First-principles data

| compound | space group | case | functional | result |
|---|---|---|---|---|
| Sr₃Ca₂Al₅Sn | P6̄m2, hexagonal | cadmium atom occupying a calcium lattice site, 16.7% Cd substitution | GGA-PBEsol | density of states within about 0.4 eV of the Fermi level 0.462 states/eV per atom |
| Fe6Co3Pt4Ni3 | Cmmm | Ga substituting for Co (next to 8 Fe and 4 Pt), 1 in 6 | GGA-PBEsol | density of states within about 0.4 eV of the Fermi level 0.851 states/eV per atom; spin polarisation near the Fermi level -39.07 %; net spin moment of the cell 47.83 μB; largest spin moment on one atom 2.829 μB |
| LaRhP | I41md | Ba substituting for La, 1 in 10 | HSE | density of states within about 0.4 eV of the Fermi level 0.417 states/eV per atom |
| WMoRu₅Co | Amm2, orthorhombic | neutral tungsten antisite on the cobalt site, 32-atom simulation cell | GGA-PBEsol | density of states within about 0.4 eV of the Fermi level 0.914 states/eV per atom |
| Pd₄AgO₈ | C2/m, monoclinic | nitrogen atom occupying an oxygen lattice site (site 2 of 3), substituted fraction x = 1/16 | r²SCAN | density of states within about 0.4 eV of the Fermi level 0.385 states/eV per atom |
| Ta₂NbSb | P4₂/mmc, tetragonal | - | r2SCAN+rVV10+SOC | density of states within about 0.4 eV of the Fermi level 0.503 states/eV per atom |
| Pd3Au4AgSn8 | P-3m1 | Sb substituting for Sn (site 4 of 4), 1 in 24 | r2SCAN+SOC | density of states within about 0.4 eV of the Fermi level 0.346 states/eV per atom |
| Nb2TiC3 | C2/m | neutral Ti-on-Nb antisite (site 2 of 3), 36-atom cell | HSE | density of states within about 0.4 eV of the Fermi level 0.267 states/eV per atom |
| Au₃Ag₁₂In | P4/mmm, tetragonal | neutral krypton at an interstitial site, 32-atom simulation cell | BEEF-vdW | density of states within about 0.4 eV of the Fermi level 0.258 states/eV per atom |
| Al₂₇CuNi₁₇ | R3m, rhombohedral | - | GGA-PBEsol | density of states within about 0.4 eV of the Fermi level 0.266 states/eV per atom |
| NiAl₃ | Pmmm, orthorhombic | zinc atom occupying a nickel lattice site, substituted fraction x = 1/8 | BEEF-vdW | density of states within about 0.4 eV of the Fermi level 0.385 states/eV per atom |
| CaNiSb₂ | P4/nmm, tetragonal | neutral calcium-site vacancy, 32-atom simulation cell | r²SCAN | density of states within about 0.4 eV of the Fermi level 0.543 states/eV per atom |
| La₆CoZn₂ | P6̄2m, hexagonal | copper atom occupying a zinc lattice site, substituted fraction x = 1/6 | r²SCAN | density of states within about 0.4 eV of the Fermi level 1.135 states/eV per atom |
| Zr₆InAl | Pm3̄, cubic | gallium atom occupying an aluminum lattice site, substituted fraction x = 1/4 | LDA | density of states within about 0.4 eV of the Fermi level 1.129 states/eV per atom |
| Ta2N | P-31m | - | GGA-PBEsol | density of states within about 0.4 eV of the Fermi level 0.368 states/eV per atom |
| Sr₃RhN₃ | P6₃/m, hexagonal | cobalt atom occupying a rhodium lattice site, substituted fraction x = 1/4 | v2-sregTM | density of states within about 0.4 eV of the Fermi level 0.614 states/eV per atom; spin polarisation near the Fermi level 4.87 %; net spin moment of the cell 2.885 μB; largest spin moment on one atom 1.872 μB |